When In2CO [P3m1] is calculated with SevenNet-l3i5 (machine-learned potential), the volume per atom is 16.8 Å3/atom. When a (1 0 0)-oriented Ni2CoSi6 surface [No. 139] (7.6 Å slab) is calculated with PBE, the electron work function is 4.77 eV. We ran PBEsol on a (10-10)-oriented Ta2ZrC3 surface [No. 164] (8.3 Å slab) and found that its electron work function is 4.51 eV. We ran SevenNet-0 (machine-learned potential) on the (001) surface of β-TaNO [P21/c] (7.7 Å film) and found that its surface energy per unit area is 1.43 J/m^2. When SnHf3S5Se2Te [No. 8] is calculated with PBE, the N(E) within ~0.4 eV of EF is 0.232 states/eV per atom and the energy of mixing ΔE_mix (reference states: Sn4S5Se2Te and Hf4S5Se2Te, both in space group Cm) is 35.93 meV per atom. We ran LDA on the (11-20) surface of TiS [P-6m2] (4.9 Å film) and found that its surface energy per unit area is 2.06 J/m^2. When ordered Y2Hf0.5Zr1.5O7 [No. 166] is calculated with SevenNet-l3i5 (machine-learned potential), the K0 is 166 GPa. We ran LDA on a (1 0 1)-oriented beta-Sn surface [No. 141] (5.7 Å slab) and found that its electron work function is 4.17 eV. Experimentally, Sn (I41/amd) has a work function of 4.35 eV. When ordered PtGe0.5Si0.5 [No. 26] is calculated with PBEsol, the enthalpy of formation is -0.60 eV atom⁻¹. When a (11-20)-oriented HfTiCN surface [No. 160] (9.4 Å slab) is calculated with PBE (remark: doubtful: it includes the strain energy of another functional's geometry), the surface energy per unit area is 3.24 J/m^2. When ordered Sn0.5Si0.5O2 [No. 82] is calculated with HSE06@PBE, the theoretical widest band gap in the vicinity of the Fermi level is 5.081 eV and the theoretical energy gap between occupied and unoccupied states is 5.081 eV. We ran PBE on ordered Sr0.5Ca1.5ScRuO6 [No. 146] and found that its enthalpy of formation is -2.48 eV atom⁻¹. When H_i⁰ in ordered SnS1.5Te0.5 [No. 166] (24-atom cell, μi = μi(pure element)) is calculated with AM05 (remark: doubtful: it includes the strain energy of another functional's geometry), the energy of formation is 0.21 eV. We ran PBEsol on Cu3Co [No. 221] and found that its maximum site-projected spin moment is 1.303 μ_B, its direction-averaged ωp is 5.386 eV, its directionally averaged resistivity–mean free path product is 8.590 10⁻¹⁶ Ω m² and its mixing enthalpy (reference states: Cu and Co, both in space group Fm-3m) is 184.2 meV per atom. We ran LDA on a (11-20)-oriented ordered Hg0.2Zn0.8Se0.6Te0.4 surface [No. 160] (4.2 Å slab) and found that its conduction band minimum below the vacuum level is 3.40 eV. We ran HSE06 on a (11-20) film of In2PSb (about 9 Å thick ({110} on the underlying cubic axes), with Bi for the outermost Sb) and found that its theoretical energy band gap is 1.36 eV.